At the LDA level, a two-dimensional (2D) nanosheet of HfTiSnS6 (R3, no. 146) (1-layer) shows a reciprocal of the direction-averaged inverse hole effective mass of 0.235 m₀.
According to rVV10, ZrSnPtS6 (Cm, no. 8) has a reciprocal of the direction-averaged inverse hole effective mass of 0.610 m₀, an isotropic shear modulus μ (Hill approximation) of 22.15 GPa, an E_VRH of 55.91 GPa and a Poisson's ratio (Hill) of 0.262.
According to LAK, Ca4CuAg3Te4F4 (I-42m, no. 121) (remark: doubtful) has a reciprocal of the direction-averaged inverse hole effective mass of 0.565 m₀.
At the GGA-PBEsol level, SnO2 (tin(IV) oxide) (I4_1/amd, no. 141) (remark: doubtful) shows a reciprocal of the direction-averaged inverse hole effective mass of 3.081 m₀.
At the MS2 level, Cd3HgSe3S (Amm2, no. 38) shows a reciprocal of the direction-averaged inverse hole effective mass of 0.148 m₀ and an alloy formation enthalpy from the Amm2 parent compounds Cd3HgS4 and Cd3HgSe4 of 10.41 meV/atom.
At the optB88-vdW level, Mg2Cu4SiGeS6Se2 (Cm, no. 8) shows a reciprocal of the direction-averaged inverse hole effective mass of 0.556 m₀.
At the LDA level, Mg2AgGaSe4 (I-42m, no. 121) shows a reciprocal of the direction-averaged inverse hole effective mass of 0.391 m₀ and a median optical excitation energy of 5.169 eV.
At the SG4 level, chalcopyrite beryllium silicon nitride (remark: doubtful) shows a reciprocal of the direction-averaged inverse hole effective mass of 0.673 m₀.
At the r²SCAN level, Mg2AgAlS4 (I-42m, no. 121) shows a reciprocal of the direction-averaged inverse hole effective mass of 1.766 m₀.
At the r²SCAN level, Ca4Mg3CoS8 (Fmm2, no. 42) shows a reciprocal of the direction-averaged inverse hole effective mass of 1.237 m₀ and a max. atomic spin moment ms of 2.406 Bohr magnetons.
According to GGA-PBEsol, Li2H8AsPC2O6 (P2_1, no. 4) has a reciprocal of the direction-averaged inverse hole effective mass of 4.936 m₀.
According to N12, NbVO5 (P2_1/m, no. 11) has a reciprocal of the direction-averaged inverse hole effective mass of 2.288 m₀.
According to r²SCAN, K4Ba4Hg4BiSb3 (P-43m, no. 215) has a reciprocal of the direction-averaged inverse hole effective mass of 0.337 m₀ and an alloy formation enthalpy from the F-43m parent compounds KBaHgBi and KBaHgSb of 0.101 meV/atom.
According to mBJ, CuAg2TaSSe3 (Cm, no. 8) has a reciprocal of the direction-averaged inverse hole effective mass of 1.127 m₀.
At the r²SCAN level, BaIn2O4 (Fd-3m, no. 227) (remark: doubtful) shows a reciprocal of the direction-averaged inverse hole effective mass of 4.242 m₀.
According to r²SCAN+D3(BJ), a two-dimensional (2D) nanosheet of In7GaSe5S3 (Pm, no. 6) (1-layer) has a reciprocal of the direction-averaged inverse hole effective mass of 4.207 m₀.
According to rVV10, CdMn2Br6 (P-31m, no. 162) (remark: doubtful) has a reciprocal of the direction-averaged inverse hole effective mass of 0.979 m₀.
According to LDA, RbCl3 (P-1, no. 2) (remark: doubtful) has a reciprocal of the direction-averaged inverse hole effective mass of 2.723 m₀.
At the r²SCAN level, RbNa2AsO4 (I222, no. 23) (remark: doubtful) shows a reciprocal of the direction-averaged inverse hole effective mass of 3.411 m₀.
According to LAK, GaB4As5 (Imm2) (remark: doubtful) has a reciprocal of the direction-averaged inverse hole effective mass of 0.255 m₀.
According to LDA, AsNbO4 (P-1, no. 2) has a reciprocal of the direction-averaged inverse hole effective mass of 1.676 m₀.
According to PBEsol+D3(BJ), Mg2Si3O8 (C2/m, no. 12) has a reciprocal of the direction-averaged inverse hole effective mass of 2.884 m₀.
According to r²SCAN, Na3LiO4 (Cm, no. 8) (remark: doubtful) has a reciprocal of the direction-averaged inverse hole effective mass of 4.034 m₀.
At the rVV10 level, a two-dimensional (2D) nanosheet of Zr3Ti2S10 (C2/m, no. 12) (2L) shows a reciprocal of the direction-averaged inverse hole effective mass of 0.241 m₀.